Computed values

* Mg11Ba6F34 (P-1): r2SCAN shifted to the HSE06 gap RI (long-wavelength limit) 1.46, optical dielectric constant 2.13, index of refraction n for 589 nm light 1.47, Δn(λ → ∞) 0.007, Δn(589 nm) 0.008, Abbe value 110
* RuSrF6 (C2): r2SCAN ∂E_g/∂p 1.4 meV/GPa, theoretical V(dE_g/dV) -0.06 eV, theoretical dE_g^dir/d ln V -0.07 eV, volume dependence of the magnetic moment, ∂ln m/∂ln V 0.03, modulus of hydrostatic compression 41.0 GPa